DFT results

formula; space group; method; mean atomic volume [A^3/atom]
CSi3; P3m1; LDA; 14.1
Cd2SeTe; R-3m; PBEsol; 24.6